Calculated properties

compound	theory	result
Σ17(530) grain boundary in Cu with S for its roomy atom and its tight atom taken out	PET-MAD (a learned potential)	ΔE_seg per defect -0.741 eV; excess volume per unit grain boundary area 0.684 Å
Cl-doped Ir Σ3(111) GB (substitution at the open site, 2-fold cell)	r²SCAN	ΔE_seg per defect -2.32 eV; grain boundary energy (GBE) -2.73 J/m2; excess volume per unit grain boundary area 1.43 Å; grain boundary specific resistivity 0.686 fΩ m²
Ru (10-13) GB (form II) with S_Ru at the tight site	r2SCAN (VASP, on a learned potential's structure, coarse mesh)	ΔE_seg per defect -1.85 eV; grain boundary energy (GBE) -0.15 J/m2
a (10-11) grain boundary in Ru with C in hole 3	PET-MAD (a learned potential)	ΔE_seg per defect -0.456 eV; excess volume per unit grain boundary area 0.436 Å